When tetragonal AlInP2 (100) [zincblende (110)] on tetragonal AlGaAs2 (100) [zincblende (110)] is calculated with r2SCAN+rVV10 with dielectric-dependent hybrid r2SCAN band edges (remark: not checked against measurements), the band offset VBM(AlInP2) − VBM(AlGaAs2) is -0.42 eV and the band offset CBM(AlInP2) − CBM(AlGaAs2) is 0.10 eV.
When monoclinic InGa3N4 (010) [wurtzite (11-20)] on cubic AlP (100) is calculated with r2SCAN+rVV10 with HSE06 band edges, the band offset VBM(InGa3N4) − VBM(AlP) is -0.32 eV and the band offset CBM(InGa3N4) − CBM(AlP) is -0.40 eV.
When cubic AlSb (100) on tetragonal InGaAs2 (100) [zincblende (110)] is calculated with r2SCAN+rVV10 with HSE06 band edges, the band offset VBM(AlSb) − VBM(InGaAs2) is 0.22 eV and the band offset CBM(AlSb) − CBM(InGaAs2) is 1.21 eV.
We ran r2SCAN+rVV10 on I-42d CuInSe2(110) on F-43m SiGe(110) (remark: not checked against measurements) and found that its band offset VBM(CuInSe2) − VBM(SiGe) is -0.33 eV and its band offset CBM(CuInSe2) − CBM(SiGe) is -1.00 eV.
We ran r2SCAN+rVV10 with HSE06 band edges on R-3m RbNdSe2(10-14) on P4mm PbTiO3(100) (remark: 4f levels left out) and found that its band offset VBM(RbNdSe2) − VBM(PbTiO3) is 1.50 eV and its band offset CBM(RbNdSe2) − CBM(PbTiO3) is 1.15 eV.
We ran r2SCAN+rVV10 on F-43m CuBr(110) on I-42d CuInSe2(110) (remark: not checked against measurements) and found that its band offset VBM(CuBr) − VBM(CuInSe2) is 0.17 eV and its band offset CBM(CuBr) − CBM(CuInSe2) is 1.03 eV.
We ran r2SCAN+rVV10 with HSE06 band edges on trigonal La2O3 (0001) on hexagonal CdSe (11-20) and found that its band offset VBM(La2O3) − VBM(CdSe) is -1.09 eV and its band offset CBM(La2O3) − CBM(CdSe) is 2.73 eV.
We ran r2SCAN+rVV10 with HSE06 band edges on cubic BeTe (110) on cubic GaAs (110) and found that its band offset VBM(BeTe) − VBM(GaAs) is -0.35 eV.